First-principles data

- YCd2AsO6 in R3: PBEsol (remark: without LO-TO splitting) top zone-centre optical mode 716 1/cm